formula  space group  system  method  remark  result
baddeleyite (zirconium(IV) oxide)  -  Si atom occupying a Zr lattice site adjacent to a C atom occupying an O lattice site, charge +3, at a 3-fold site of O, C1 symmetry, local vibrational mode: the highest of 3, mainly a stretch of O-C  DFT-r2SCAN  -  proportion of the vibrational mode's kinetic energy localised on the carbon of the defect 0.64; fractional contribution to the kinetic energy of the mode from one oxygen atom located 1.33 Å from the defect carbon 0.32; proportion of the vibrational mode's kinetic energy localised on the silicon of the defect 0.02
(0001)-oriented β-Si3N4 covered by NH2 and NH species at respective areal densities of 6.0 and 6.0 per nm²  -  etch step (*N)2(*NH)SiCl + H2O(g) → (*N)2(*NH)Si(OH) + HCl(g) (H2O replacing Cl), lateral cell size: 1.50 nm²  HSE06-D3(BJ)//r²SCAN+rVV10  not checked against measurements  pre-reaction adsorption energy (negative = favorable) -0.41 eV; E_rxn (non-interacting products minus non-interacting reactants) 0.13 eV; reaction energy ΔE at the most favourable site found (isolated reactants to isolated products) -0.21 eV; reaction energy before product desorption (relative to isolated reactants) -0.16 eV
Si(111)(2×2) + 11.7 Cl/nm², adsorbed on the bare adatom–rest-atom surface  -  removal of one surface atom as SiCl2(g), in-plane supercell area: 1.53 nm2  rev-vdW-DF2//r²SCAN+rVV10  not checked against measurements; a rebuilt layer, which a real surface needn't reach; an upper bound  minimum removal energy over the sites sampled, any ligands coming from the surface 0.72 eV
HfC  Fm-3m  Ta migration by the interstitial mechanism  RPBE on r²SCAN geometries  not checked against measurements  migration barrier in all three dimensions 1.61 eV; solution energy at the highest saddle point, relative to bulk Ta 11.06 eV